Simulation summary

Ba2HgAs2 (Cmc2_1) was studied in WC (remark: doubtful: it includes the strain energy of another functional's geometry), where its formation energy from the elements equals -0.92 eV per atom.

Ge3Si4C5 (P3m1) was studied in PET-OMat-S (machine-learned potential), where its formation energy from the elements equals 0.62 eV per atom.

Ca2HfTiO6 (P4/mbm) was studied in r2SCAN, where its formation energy from the elements equals -3.57 eV per atom.

Within PBEsol, Hf4ScGaN2 (P-6m2) is found to have a formation energy from the elements of -1.13 eV per atom.

Cs2CoF5 (P4/mmm) was studied in r2SCAN, where its formation energy from the elements equals -2.66 eV per atom.

HgInSbSe (R3m) was studied in SevenNet-l3i5 (machine-learned potential), where its formation energy from the elements equals -0.23 eV per atom.

V4C2InSn (P-6m2) was studied in r2SCAN, where its formation energy from the elements equals -0.43 eV per atom.

LaFAt2 (R3m) was studied in PET-MAD-S 1.6+D3(BJ) (machine-learned potential), where its formation energy from the elements equals -2.60 eV per atom.

Within r2SCAN, quadruple perovskite Cs4CdBi2Cl12 is found to have a formation energy from the elements of -1.73 eV per atom.

Within rev-vdW-DF2, W2VSnS8 (Imm2) is found to have a formation energy from the elements of -0.70 eV per atom.

Within HSE06, Zr2CrTi2Mn (Cmcm) (remark: doubtful: it relaxed to a cell whose proportions differ from the given one's by over 8%) is found to have a formation energy from the elements of 0.44 eV per atom.

Within HSE06, Cd4Sn2SeTe5 (P3m1) (remark: doubtful: it includes the strain energy of another functional's geometry) is found to have a formation energy from the elements of -0.38 eV per atom.

Within MACE-MPA-0 (machine-learned potential), Fe2AgAl3 (P4/mmm) is found to have a formation energy from the elements of -0.26 eV per atom.

Within MACE-MPA-0 (machine-learned potential), SrMnNiAs2 (I-4m2) (remark: doubtful: it relaxed to a cell whose proportions differ from the given one's by over 8%) is found to have a formation energy from the elements of -0.63 eV per atom.

SrPtCl6 (R-3m) was studied in optB88-vdW (remark: doubtful: it includes the strain energy of another functional's geometry), where its formation energy from the elements equals -1.43 eV per atom.

Zr5Al2Si3 (R-3m) was studied in r2SCAN, where its formation energy from the elements equals -0.47 eV per atom.

AuCu2GaS4 (P1) was studied in GAM (remark: doubtful: it includes the strain energy of another functional's geometry), where its formation energy from the elements equals -0.13 eV per atom.

TiRuP2O8 (Amm2) was studied in HSE06 (remark: doubtful: it includes the strain energy of another functional's geometry), where its formation energy from the elements equals -1.44 eV per atom.

Within MACE-MPA-0 (machine-learned potential), Y8GaSb3Te4 (R-3m) is found to have a formation energy from the elements of -1.24 eV per atom.

Within HSE06, Ni4Au3 (I4/mmm) (remark: doubtful: it includes the strain energy of another functional's geometry) is found to have a formation energy from the elements of 0.02 eV per atom.

CuIn4ScO8 (F-43m) was studied in HSE06 (remark: doubtful: it includes the strain energy of another functional's geometry), where its formation energy from the elements equals -1.79 eV per atom.

Within mBEEF, NbIrCo2 (Amm2) (remark: doubtful: it includes the strain energy of another functional's geometry) is found to have a formation energy from the elements of -0.29 eV per atom.

Within PBEsol, Ba3ScMn2O9 (P-3m1) (remark: not the ground state; doubtful) is found to have a formation energy from the elements of -2.57 eV per atom.

Within N12, CdSn3Te4 (R-3m) (remark: doubtful: it includes the strain energy of another functional's geometry) is found to have a formation energy from the elements of -0.24 eV per atom.

LaSc3As4Se4 (Pm) was studied in HSE06, where its formation energy from the elements equals -1.44 eV per atom.

TiMo2S2Se4 (P3m1) was studied in rMS-RPBEl (remark: doubtful: it includes the strain energy of another functional's geometry), where its formation energy from the elements equals -0.75 eV per atom.

Within PBEsol, Cr2Cu5Ni (I4/mmm) is found to have a formation energy from the elements of 0.25 eV per atom.

Within LDA, Au4In3Sb (P2/c) (remark: doubtful: it includes the strain energy of another functional's geometry) is found to have a formation energy from the elements of -0.09 eV per atom.

Sr2Ni3O8 (C2/m) was studied in BEEF-vdW (remark: doubtful: it includes the strain energy of another functional's geometry), where its formation energy from the elements equals -1.41 eV per atom.

Within SevenNet-l3i5 (machine-learned potential), TiInCl6 (R-3) is found to have a formation energy from the elements of -1.33 eV per atom.

Within MACE-MPA-0 (machine-learned potential), LaIrSbO6 (P-31m) is found to have a formation energy from the elements of -1.97 eV per atom.

Within PET-OMAD-S (machine-learned potential), In3GaTeSe2S (Cm) (Cm order with 50% unlike pairs) (remark: doubtful: it includes the strain energy of another functional's geometry) is found to have a formation energy from the elements of -0.44 eV per atom.